First-principles data

HSE06 on r2SCAN geometries run on MgZnO₂ (Pmc21) with F replacing 6.25% of the O atoms, i.e. 2.6×10²¹ F atoms per cm³, ordered alloy, periodic array of neutral dopants, site beside 2 Mg and 2 Zn, at the undoped r2SCAN lattice, site symmetry m, no spin-orbit coupling (remark: this method missed its lab check; another form is close in energy, and other methods may prefer it) finished: calculated doped-minus-undoped band gap difference using the host-like band edges = -0.342 eV
r²SCAN run on O vacancy near the amorphous Al₂O₃/amorphous SiO₂ interface, 5.2 Å into the amorphous Al2O3 from interface 1, total charge 0, reaction: among the atoms of the O vacancy + H2, a step that breaks Al-O, Al-H, Al-H, Al-O, Al-H and Al-O and forms Al-O, Al-O, Al-O and Al-H (remark: one path at one site in one model; a more direct path may be much lower; the climb out of an intermediate well exceeds this barrier; more than one step, with one saddle converged; the products have a lower arrangement; the end differs between HSE06 and r2SCAN; not checked against measurements) finished: energy of the transition state relative to the final state = 0.32 eV